Computed values

Q: What does r²SCAN+rVV10 give for MgBeTe₂ (Pmn2₁, #31)?
A: The √⟨u²⟩ per Cartesian component for Mg at 298 K is 0.126 Å, the √⟨u²⟩ per Cartesian component for Be at 298 K is 0.115 Å and the √⟨u²⟩ per Cartesian component for Te at 298 K is 0.106 Å.

Task: estimate the DFT (r2SCAN) result for RuAsO4 (I41md).
Answer: √⟨u²⟩ per Cartesian component for Ru at 298 K 0.046 Å, √⟨u²⟩ per Cartesian component for As at 298 K 0.055 Å and √⟨u²⟩ per Cartesian component for O at 298 K 0.069 Å